Crystal	Symmetry	Case	Functional	Remark	Work function [eV]	measured
Ti7Rh	Immm	(100) surface, 4.6 Å film	DFT (PBEsol)	-	3.65	-
LuB12	Fm-3m	(001) surface, 3.7 Å film	DFT (PBEsol)	-	5.90	LuB12 (phase not stated): work function 4.3 eV (compact sample, effective value at 1900 K, thermionic emission)
orthorhombic Ni₂InTe(010) surface	Pbcm	10.2 Å slab	DFT (PBEsol)	-	4.35	-
BaAgSi	-	slab cut parallel to the (112̄0) plane, approximately 11 Å thick, indexed in the ordered unit cell, with Zn on the outermost Ag sites	HSE06 hybrid DFT	-	3.09	-
MgZnIn	-	slab cut parallel to the (112̄0) plane, ≈9 Å thick, In → Sn substitution at the outermost In sites	HSE12+SOC	-	4.25	-
tetragonal AgCu₂Al₂(100) surface	P4/mbm	10.7 Å slab	DFT-LDA	-	4.67	-
Nb3WMo2	Imma	(001) surface, 6.8 Å film	SG4	-	4.60	-
CrAl12	Im-3	(001) surface, 3.7 Å film	rMS-RPBEl	-	3.88	-
tetragonal Y₂HfGa₂(100) surface	P4/mbm	18.2 Å slab	HSE06 hybrid DFT	-	3.16	-
Hf2ZrV2Se10	C2/m	sheet, 2 layers	rVV10	-	5.66	-
tetragonal MgInSnBi(110) surface	P4mm	12.2 Å slab	r2SCAN+SOC	doubtful: the cells may differ in a second way, such as a distortion that only some of them made, so their differences needn't come from the stated change	4.01	-
tetragonal SrIr₂In₂(100) surface	I4/mmm	9.0 Å slab	MVS	-	3.95	-
trigonal PdCo₂NiGe₂(112̄0) surface	P3m1	6.0 Å slab	HISS	doubtful	4.70	-
orthorhombic Y₃Sn₇(100) surface	Cmmm	4.4 Å slab	r2SCAN+rVV10	-	3.91	-
hexagonal Sc₆Zr₂Ag(101̄0) surface	P6̄2m	21.8 Å slab	r2SCAN meta-GGA	-	3.63	-
AgAl3	Pmmn	(010) surface, 8.0 Å film	optB88-vdW	-	4.27	-
hexagonal WCr₂(101̄0) surface	P6₃/mmc	8.2 Å slab	r2SCAN meta-GGA	-	4.54	-
trigonal LaScPt₂Ge₂(101̄0) surface	P3̄m1	15.1 Å slab	DFT (PBEsol)	-	4.71	-
CaScTaIr₂	-	slab cut parallel to the (100) plane, ≈9 Å thick, Ir → Ru substitution at the outermost Ir sites	HSE06 hybrid DFT	-	3.65	-
NbMo₂Se₄Te₂	-	two-dimensional (2D) nanosheet	r2SCAN+rVV10	doubtful: the cell's symmetry or starting geometry may have kept it from a lower structure	5.27	-
tetragonal BaYCo₄P₄(101) surface	P4/mmm	7.0 Å slab	r2SCAN meta-GGA	-	4.30	-
U2N3	P-3m1	(0001) surface, 11.3 Å film	DFT (PBEsol)	-	3.98	-
Mg₄Pt₂GaGe	-	slab cut parallel to the (112̄0) plane, approximately 11 Å thick, indexed in the ordered unit cell, with Hg on the outermost Mg sites	r2SCAN meta-GGA	-	4.50	-
Ir2CoNi	I-4m2	(100) surface, 5.4 Å film	r2SCAN meta-GGA	doubtful	5.16	-